First-principles data

formula  space group  theory  net magnetic moment μ [Bohr magnetons per atom]
Cu2O4Si  P4_2/nnm, tetragonal  r2SCAN+U  0.00
zinc blende magnesium selenide  -  r²SCAN  0.00
FeGe3Mn3  Cmc2_1, orthorhombic  r²SCAN  1.63
ordered Ba0.5Sr0.5Hf0.5Ti0.5O3  F-43m, cubic  HSEsol  0.00
Ag26W7O34  C2  HSE06  0.00
KFe4N4  Cmmm  r²SCAN  0.00
HBO2  P212121  r2SCAN+rVV10  0.00
lithium gallium sulfide (LiGaS2)  I-42d, tetragonal  r2SCANh  0.00
In2N3Sc2  P-3m1, trigonal  r²SCAN  0.00
TiRhBi3  Cmmm  r2SCAN+rVV10  0.00
silicon(IV) selenide (SiSe2)  P2_1/c, monoclinic  r2SCAN+rVV10  0.00
Ge2MnNiZn2  P-4m2, tetragonal  r²SCAN  0.00